PBE+D3(BJ) run on In2SeS [P3m1], at a pressure of 4.5 GPa finished: electron effective mass = 0.10 electron masses
DFT-PBE run on Ga3Al2Sb5 [R3m], at a pressure of 6 GPa finished: electron effective mass = 0.05 electron masses
DFT-PBEsol run on Hf2ZrTiO8 [Cm] finished: electron effective mass = 1.04 electron masses
DFT-r2SCAN run on Sc2GaAlO6 [P-6m2], -2.4% biaxial strain in the (0001) plane finished: electron effective mass = 0.60 electron masses
DFT-PBE run on Al5NP4 [Imm2], under uniaxial strain of +1.6% in the [010] direction, other dimensions fixed finished: electron effective mass = 0.46 electron masses
SCAN run on NaHHf2O5 [Cm] finished: electron effective mass = 0.62 electron masses
TASK run on cubic potassium hexabromoplatinate(IV) [Fm-3m], shear strain of +1.2% between the [110] and [001] directions finished: electron effective mass = 0.61 electron masses
DFT-r2SCAN run on GeSi2O6 [C222], at a pressure of 3 GPa finished: electron effective mass = 0.55 electron masses
DFT-r2SCAN run on In8P7As [Cm], -3% equibiaxial strain in (010), other strain components zero finished: electron effective mass = 0.09 electron masses
DFT-PBEsol run on GeSi2N4 [Imma], (001) plane strained biaxially by +1.6% finished: electron effective mass = 0.32 electron masses
PW91 run on K2TaNbO6 [R3m] finished: electron effective mass = 0.54 electron masses
DFT (LDA) run on MgCd2ZnTe4 [Cm], under uniaxial strain of +0.5% in the [001] direction finished: electron effective mass = 0.08 electron masses
DFT-r2SCAN run on Si3GeO8 [R-3], (0001) plane strained biaxially by +3% finished: electron effective mass = 0.41 electron masses
GFN1-xTB (tight binding) run on hexagonal boron nitride finished: electron effective mass = 0.71 electron masses
DFT-PBEsol run on SnMgO2, nanosheet, biaxially strained in plane by -1% finished: electron effective mass = 0.72 electron masses
revTPSS run on SnYSbTe4, sheet, on the lattice of SnBiSbTe4 finished: electron effective mass = 0.24 electron masses